r2SCAN meta-GGA gives an O atom (bonded to 1 In and 2 Ga; 2.70 Å from the defect) at interstitial H (charge -1; as a hydroxyl; nearest metals Ga at 2.5 Å, Ga at 2.5 Å, Ga at 2.8 Å, Ga at 2.9 Å and In at 3.0 Å) in glassy InGaZnO4 (remark: such values missed their lab check; a learned potential made the glass; metals trap two of the electrons, and in HSE06 such forms are almost never as stable as charge +1; includes a lasting rearrangement of the glass) a ¹⁷O quadrupolar coupling constant C_Q of 3.61 MHz and an EFG asymmetry parameter η of 0.39.